r²SCAN+rVV10 + harmonic transition-state theory on rescaled r²SCAN geometries and vibrations predicts that interstitial O (O$_{i}$) diffusion in hexagonal tantalum disilicide (#180) (along [001], the slowest diffusion direction) (remark: not checked against measurements; reaching this path from the most stable site may cost more) has a log₁₀[D(100 °C)/(m² s⁻¹)] of -16.0, a log₁₀[D(400 °C)/(m² s⁻¹)] of -11.9, a log₁₀[D(800 °C)/(m² s⁻¹)] of -9.9, an activation energy for diffusion from the Arrhenius slope at 400 °C of 0.69 eV and a base-10 logarithm of the Arrhenius prefactor for diffusion in m²/s at 400 °C of -6.7.
PBEsol ΔSCF on r²SCAN+rVV10 geometries gives an N atom (in a molecule with no bond to the surface; bonded to H and 2 C) of intact adsorbed imidazole on α-cristobalite SiO$_2$ (101) with a trimethylsiloxy grafting density of 2.4 nm⁻² and a surface OH density of 2.4 nm⁻² (adsorbed at a surface density of 0.61 × 10¹⁴ per cm²) (remark: not checked against measurements; one of several forms of this termination) a core-level N 1s binding-energy shift (relative to N bonded to H and 2 C in gaseous imidazole) of -0.81 eV.
HSE06 hybrid DFT predicts that the Si–Si complex (Si$_{Y}$–Si$_{Y}$) in cubic yttria (charge +1, spin 1/2, on the Y site with 6 O at a mean 2.28 Å and the Y site with 6 O at a mean 2.28 Å, about C1 symmetry, nucleus: O with 4 Y at 2.22 to 2.39 Å, 2.39 Å from the atom with the most spin) (remark: this charge is never the stable one) has a ¹⁷O principal hyperfine coupling constant (smallest in magnitude) of -13.5 MHz, a ¹⁷O HFC principal value A$_{ii}$ (second largest in magnitude) of -13.8 MHz, a ¹⁷O HFC principal value A$_{ii}$ (greatest in magnitude) of -23.7 MHz and a core contribution to the ¹⁷O Fermi contact term of 2.18 MHz.
DFT (PBEsol) gives zinc-blende-type Al$_{0.75}$Sc$_{0.25}$N alloyed with Zn and Hf at cation fractions of 4.17% and 4.17%, respectively (zero external stress, random alloy modelled by one Al$_{32}$Sc$_{12}$Hf$_2$Zn$_2$N$_{48}$ SQS) (remark: not checked against measurements) an a of 4.524 Å.
transition-state theory on PBEsol with r²SCAN+rVV10's prefactor gives a single Al atom adsorbed on Cu(110) (remark: the same calculation in r2SCAN+rVV10 missed its lab check on barriers; the prefactor is assumed, and may be tenfold off) a k$_{ex}$ per path, adatom ↔ surface atom (T = 25 °C) of 4.1e+08 s⁻¹, a k$_{ex}$ per path, adatom ↔ surface atom (T = 100 °C) of 2.5e+09 s⁻¹, a k$_{ex}$ per path, adatom ↔ surface atom (T = 250 °C) of 2e+10 s⁻¹ and a k$_{ex}$ per path, adatom ↔ surface atom (T = 400 °C) of 6.4e+10 s⁻¹.
r2SCAN meta-GGA predicts that the 22 O atoms (those within 4 Å of the defect) at an O vacancy with one H 3.9 Å away (charge -1; as H on metal; the missing O was bonded to 1 In, 2 Ga and 1 Zn; the metals nearest to the vacant site are Ga at 1.8 Å, In at 2.0 Å, In at 2.2 Å, Zn at 2.5 Å and In at 3.2 Å) in amorphous In-Ga-Zn-O (In:Ga:Zn = 1:2:1) (remark: not checked against measurements; a learned potential made the glass; the structure isn't a minimum in HSE06; metals trap two of the electrons, and in HSE06 such forms are almost never as stable as charge +1; without the cell's charged background, about 0.2 eV higher per unit of positive charge) has an average initial-state O 1s core-level binding energy shift relative to the same atoms in the defect-free structure of -0.16 eV.
HSE06 on r²SCAN geometries predicts that a Ga atom (neighbours O at 1.84, 1.86, 1.88 and 1.91 Å; nearest metal In at 2.94 Å; 2.38 Å from the defect) at interstitial H (charge +1; as a hydroxyl; nearest metals Ga at 2.4 Å, Ga at 2.5 Å, In at 2.5 Å, Ga at 2.6 Å and In at 2.8 Å) in amorphous In-Ga-O with In:Ga = 1:2 (remark: such values missed their lab check; a learned potential made the glass) has a ⁷¹Ga C_Q of 28.3 MHz and an EFG asymmetry parameter η of 0.41.
HSE06 at r²SCAN's lattice predicts that F on O's site next to interstitial H in rhombohedral LaAlO3 (R-3c) (charge 0, C1 symmetry, local vibrational mode: the 2nd highest of 3) has a harmonic vibrational frequency (80-site supercell, single k-point) of 1387 1/cm.
r²SCAN+rVV10 predicts that ZrO$_2$ in space group Pca2₁ (No. 29) (biaxial strain +2% in the (101) film plane, domain-wall-free switching through Pbcm with oxygen anions penetrating the cation planes) has a mean anion displacement between the two polarization states, relative to the cations of 0.745 Å and an average dynamical charge per anion along the switching path of -2.04 e.
r²SCAN+rVV10 gives one Ti atom on free-standing pristine monolayer 1H-WSe$_2$, at 2% biaxial tension (remark: this method missed its lab check) a relative energy of the permeation transition state (reference: isolated atom) of -1.14 eV and an energy at the through-sheet saddle point with respect to bulk titanium of 3.74 eV.
r²SCAN + T-matrix and Boltzmann transport gives substitutional Au on the Ge site (Au$_{Ge}$) in zinc-blende Ge$_{0.5}$Si$_{0.5}$ (ordered model, q = +1, without phonon-carrier scattering) (remark: this method missed its lab check on dopants that give free carriers; rough, as its electronic state depends on the k-points; the real, disordered material conducts heat much less well) a defect concentration at which κ$_{latt}$(300 K) is 10% below its defect-free value of 3.3e+17 cm^-3 and a defect concentration at which κ$_{latt}$(300 K) is 50% below its defect-free value of 7.7e+18 cm^-3.
harmonic transition-state theory on r²SCAN+rVV10//rev-vdW-DF2 gives the reaction Ru(CH2CHCHCH2)(PhEt)* → Ru(CH2CHCHCH2)* + PhEt* on Ru(10-15) precovered with 11.8 H per nm² (1.69 nm² cell, PhEt: ethylbenzene) (remark: the same calculation in rev-vdW-DF2 missed its lab check on clean surfaces' barriers; may be too fast, as any rise to the separated fragments isn't counted) a base-10 logarithm of the reaction probability per incident gas molecule at 300 °C, if not blocked by the layer of 0.0.
ωB97M-V/SMD//B3LYP-D4 predicts that aqueous GeF3-OSi(OH)3 (before any attack on the bond shown by the dash) has a Ge(central)–O(leaving) Wiberg index of 0.82, a q$_{IAO}$(central Ge) of 2.02 e, a leaving O atom charge (IAO) of -0.96 e, a HOMO level of -11.735 eV and a LUMO energy level (E$_{LUMO}$, potentially a diffuse state) of 0.111 eV.
r2SCAN meta-GGA gives one impact of a neutral 25 eV Cl atom on pristine amorphous InGaZnO$_4$ surface (incidence along the surface normal, lateral distance 0.86 Å to the O atom 2.0 Å below the top and 1.02 Å to the Zn atom 2.0 Å below the top, slab temperature 0 K, at peak projectile force) (remark: not checked against measurements; one trajectory, not a mean; a learned potential made the glass) a relative potential energy (reference: substrate at rest, projectile far from the surface) of 12.25 eV.
r²SCAN+rVV10 gives Ru3 cluster adsorbed on the clean (001) surface of monoclinic WO$_3$ (lowest-energy geometry found, no chemical reaction with the support) (remark: this method missed its lab check) a binding energy per atom relative to isolated adatoms (positive = bound) of 0.43 eV, a formation energy per atom relative to the bulk metal of 2.64 eV and a binding energy per atom relative to free atoms (positive = bound) of 4.03 eV.
HSE06 hybrid DFT predicts that Au replacing one Si atom near the interface of the SiO$_2$/Si(001) stack after H addition (3.6 Å from interface 1 on the Si side) (remark: one site in one model; not checked against measurements) has an energy of the 0/-1 charge transition level above the valence-band maximum of silicon of 0.84 eV.
HSE06 hybrid DFT gives B on C's site next to B on C's site in 3C-SiC (F-43m) (3C polytype, charge -1, spin 1/2, about C2v symmetry, nucleus: Si with 3 C at 1.89 to 1.91 Å and 1 B at 1.96 Å, 1.96 Å from the atom with the most spin, mean of 2 alike) a net spin within the atom's Voronoi cell of 0.064 electrons, an integrated s spin density inside the atomic PAW sphere of 0.007 electrons, an integrated p spin density inside the atomic PAW sphere of 0.032 electrons and a d-orbital spin population in the atom's PAW sphere of 0.008 electrons.
LAK on r²SCAN geometries gives an In atom (bonded to 5 O; to 6 O without the defect; 2.55 Å from the defect) at an O vacancy holding one H (charge -1; as H on metal; the missing O was bonded to 3 In and 1 Zn; nearest metals In at 1.9 Å, In at 2.1 Å, In at 2.6 Å, Zn at 2.7 Å and In at 2.9 Å) in amorphous In-Zn oxide (In:Zn = 2:1) (remark: such values missed their lab check, which had only other elements; a learned potential made the glass; it may ionize in a larger cell; metals trap two of the electrons, and in HSE06 such forms are almost never as stable as charge +1) a ¹¹⁵In quadrupolar coupling constant C_Q of -204 MHz.
HSE06 hybrid DFT predicts that the F–La complex (F$_{O}$–La$_{Zr}$) in ordered Hf$_{0.5}$Zr$_{0.5}$O$_2$ (#7) (polar orthorhombic phase, Hf and Zr in alternate (001) planes, charge -1, spin 1/2, on the O site with 1 Hf and 2 Zr at a mean 2.11 Å, about C1 symmetry, nucleus: La with 7 O at 2.21 to 2.91 Å and 1 F at 2.45 Å, part of the defect, 4.02 Å from the atom with the most spin) (remark: hardly checked against measurements for such a metal; this charge is never the stable one; the isotropic part lacks core polarization) has an isotropic HFCC for lanthanum-139 of -1.06 MHz and a b(¹³⁹La) (A∥ = a$_{iso}$ + 2b) of 0.16 MHz.
r²SCAN on r²SCAN+rVV10 geometries predicts that the reaction Si-O + CH3OH → Si-OCH3 + H-O of one molecule with one Si-O bond in borophosphosilicate glass with three B and two P to 14 Si (modelled as Si28B6P4O75) (at one 1.61 Å bond picked as typical, with the attacked Si bonded to 4 O, and the leaving O to 2 Si at an angle of 137° to the bond) (remark: not checked against measurements; the glass is a bond-switching model) has a relative energy ΔE of the reactant complex (free gas + empty glass = 0) of 0.50 eV.
r²SCAN with HSE06 band edges gives Cr on Zn's site in MgZnO2 (Pmc21) (an ordered alloy) (remark: less sure for a partly filled d or f shell; an unsure finite-size correction; the host's gap may be too narrow; this method missed its lab check) an ε(2+/+) − E$_v$ of 1.97 eV and an E$_c$ − ε(2+/+) of 1.90 eV.
r2SCAN meta-GGA gives an In atom (bonded to 6 O at 2.08 to 2.37 Å) in amorphous In-Ga-Zn oxide (In:Ga:Zn = 5:1:3) (defect-free, quenched sample 6) (remark: such values missed their lab check, which had only other elements; a learned potential made the glass) a ¹¹⁵In quadrupolar coupling constant C_Q of 221 MHz and an EFG asymmetry parameter η of 0.62.
r²SCAN+rVV10 predicts that the reaction 1/2 Cl2(g) → Cl(surface) on Cl-covered Pd(111) at a coverage of 7.6 Cl atoms/nm², starting from the clean surface (surface area of 0.79 nm² per cell) (remark: this method missed its lab check; its electronic state is in doubt; r2SCAN+rVV10's magnetism here may be an artefact) has an average reaction energy from zero to this coverage of -1.70 eV and a mean ΔE$_{rxn}$ from 5.1 nm⁻² up to this coverage of -0.98 eV.
r2SCAN meta-GGA predicts that a •N≡Ga3 dangling bond with an added F, near the interface of Si$_3$N$_4$ on polar-face GaN (1.1 Å into the GaN from its (000-1) nitrogen-face interface with Si$_3$N$_4$ (interface 2)) (remark: one site in one model; the site was built around H, so may be tight; a lower structure may be missing; the passivant doesn't stay bonded at the defect; the defect moves or rebonds away from this site; its depth differs with its charge; not checked against measurements) has a fluorine binding energy (> 0 if bound) relative to the interstitial 4.9 Å within GaN, E$_F$ at mid-gap of GaN of 2.59 eV and an energy to release F into an interstitial site 4.9 Å into GaN, Fermi level at the GaN conduction-band minimum of 2.57 eV.
TASK predicts that O vacancy with added Cl near the amorphous Al$_2$O$_3$/amorphous SiO$_2$ interface (at a depth of 1.2 Å in amorphous Al$_2$O$_3$ from interface 1) (remark: one site in one model; includes a wider rearrangement of the stack; the same calculation in HSE06 missed its lab check) has a thermodynamic charge-state transition energy (+1/-1) measured from the valence band top of amorphous Al$_2$O$_3$ of 4.06 eV.
rev-vdW-DF2 predicts that Pd in place of one Ni atom in the top plane of the ferromagnetic Ni(100) surface has a vertical offset of Pd above the highest atoms of the clean substrate of 0.25 Å, a deviation of the palladium atom from the regular lattice position of 0.25 Å, a nearest Pd–Ni separation of 2.53 Å, a Pd Bader charge of -0.27 e, a magnetic moment change of the slab of -0.3 Bohr magnetons and a maximum host-atom displacement of 0.05 Å.
LAK on r²SCAN geometries gives a Zn atom (bonded to 4 O; 3.00 Å from the defect) at an O vacancy holding one H (charge -1; as H on metal; the missing O was bonded to 1 In and 2 Ga; nearest metals Ga at 1.7 Å, In at 1.8 Å, Ga at 2.1 Å, Ga at 3.0 Å and Ga at 3.5 Å) in amorphous In-Ga-Zn-O (In:Ga:Zn = 2:3:1) (remark: such values missed their lab check; a learned potential made the glass; the structure isn't a minimum in HSE06; metals trap two of the electrons, and in HSE06 such forms are almost never as stable as charge +1; includes a lasting rearrangement of the glass) an electric quadrupole interaction constant C_Q(⁶⁷Zn) of 23.8 MHz.
r²SCAN-D4/SMD//B3LYP-D4 predicts that the aqueous Ti(OH)$_3$-OTi(OH)$_3$ + OH⁻ reaction (Ti–O cleavage, TiO$_2$ cluster model) (etchant 1 mol dm⁻³, 1 additional explicit solvent water, hydrolytic cleavage) (remark: this method missed its lab check; the metal has fewer neighbors than in many solids, so may react far more easily than its film; the metal may hold too few waters; with so few waters the barrier may be far off; ωB97M-V's barriers on metals are below measured ones; forms with a further bridge, which can be much lower, were left out) has a largest free energy barrier at 25 °C measured from the reactants or any preceding minimum of 28.7 kJ mol⁻¹ and a log10 of the Eyring rate constant per bond (s⁻¹) at 25 °C and 1 M etchant of 7.8.
RPBE//r²SCAN+rVV10 predicts that the reaction Al(CH3)2* → AlCH3* + CH3* (decomposition of an adsorbed fragment; the group's CH3 moves to a surface Ga atom that is bonded to its site, and its Al atom bonds to a surface Ga atom that is bonded to its site) at two bonded surface atoms (Ga-CH3 and Sb-Al(CH3)2) on GaSb (110) surface, otherwise clean (A = 1.58 nm² per surface cell) (remark: r2SCAN+rVV10 missed its lab check on barriers; the surface rearranged as it relaxed) has a reaction barrier referenced to the starting point of the path of 0.65 eV and a reverse barrier of 0.10 eV.
ωB97X-D3(BJ) predicts that the TS of the ligand exchange ZrHCl$_3$(g) + SiH$_4$(g) → ZrH$_2$Cl$_2$(g) + SiH$_3$Cl(g) (on the singlet surface) has an absolute value of the imaginary frequency of 242 1/cm, a Zr···Si separation in the additional bonding contact between the reactants of 2.77 Å, a bond order (Mayer) of the additional Zr···Si bonding interaction between the reactants of 0.37, a Zr···H separation in the additional bonding contact between the reactants of 2.23 Å, a bond order (Mayer) of the additional Zr···H bonding interaction between the reactants of 0.19 and a Hirshfeld charge of the first reactant fragment of -0.07 e.
rev-vdW-DF2 on r²SCAN+rVV10 geometries gives the reaction Si-O + CH3OH → Si-OCH3 + H-O of one molecule with one Si-O bond in PSG with a 1:8 P:Si atomic ratio (modeled as Si$_{32}$P$_4$O$_{74}$) (attack at the Si of one SiO4 unit, 1.61 Å bond taken as typical, leaving O shared by 2 Si with a bridging angle of 132°) (remark: the same calculation in r2SCAN+rVV10 missed its lab check on reaction energies; the glass is a bond-switching model) a reaction energy relative to the gas-phase molecule and the pristine glass (negative = exothermic) of 0.78 eV.
r²SCAN on HSE06 geometries predicts that Mg on Hf's site next to Ta on Hf's site in HfO2 (Pca21) (charge 0, spin 1/2, about C1 symmetry, nucleus: Hf with 7 O at 2.02 to 2.26 Å, 2.24 Å from the atom with the most spin) (remark: this charge is never the stable one; the electron may be partly the host's own; the isotropic part lacks core polarization) has an isotropic hyperfine coupling constant of ¹⁷⁷Hf of -15.4 MHz and a ¹⁷⁷Hf anisotropic hyperfine parameter b (A∥ = a + 2b) of 0.27 MHz.